Compound & Symmetry & Method & E_f [eV atom⁻¹] \\
\hline
SnGe2O6 & C2 & SevenNet-l3i5 (machine-learned potential) & -1.52 \\
Nb₃V₂CN₄ & #38 & PET-MAD-S 1.6 (machine-learned potential) & -1.14 \\
Sr₂RuSnO₆ & #225 & GGA-PBEsol & -2.04 \\
Sr3PbF8 & Cmmm & GGA-PBE & -3.55 \\